| compound | symmetry | functional | remark | result |
|---|---|---|---|---|
| PtCoO<sub>2</sub>(0001) (R-3m) on top of WSe<sub>2</sub>(0001) (P6<sub>3</sub>/mmc) | - | r2SCAN+rVV10 | - | shortest interatomic distance across the interface 2.41 angstrom; potential step due to the interface dipole 0.962 eV |
| VB(111) (Cmcm) on top of CrB(111) (Cmcm) | - | r2SCAN+rVV10 | - | work of separation (WoS) 7.11 J m-2; shortest interatomic distance across the interface 1.77 angstrom; work function difference (film minus the substrate) -0.477 eV |
| BN(111)A (F-43m) on top of ZnSiO<sub>3</sub>(100) (C2/c), coincidence cell 2 | - | r2SCAN+rVV10 | - | work of separation (WoS) 2.32 J m-2; shortest interatomic distance across the interface 1.48 angstrom; potential step due to the interface dipole 1.62 eV |
| Bi<sub>2</sub>Te<sub>3</sub>(0001) (R-3m) on top of KPrO<sub>2</sub>(10-14) (R-3m), coincidence cell 2 | - | r2SCAN+rVV10 | - | work of separation (WoS) 0.352 J m-2; shortest interatomic distance across the interface 3.03 angstrom; potential step due to the interface dipole 0.878 eV |
| monolayer WSSe (S side down) on Al(100) | - | r2SCAN+rVV10 with HSE06 band edges | this method failed a lab check: a barrier's change between two contacts, against spectra | barrier height Φ<sub>Bn</sub> 0.501 eV; barrier height Φ<sub>Bp</sub> 1.43 eV |
| In(001) (I4/mmm) on top of TaC(100) (Fm-3m), coincidence cell 2 | - | r2SCAN+rVV10 | - | work of separation (WoS) 1.11 J m-2; shortest interatomic distance across the interface 2.66 angstrom; work function difference (film minus the substrate) 0.392 eV |
| HfZr5C5 | Cm | DFT (r2SCAN) | - | mean atomic volume 14.2 A^3/atom |
| P63/mmc Ti(10-11) on P63/mmc Ru(10-10) | - | r2SCAN+rVV10 | - | work of separation (WoS) 6.09 J m-2; shortest interatomic distance across the interface 2.42 angstrom; work function difference (film minus the substrate) -0.671 eV |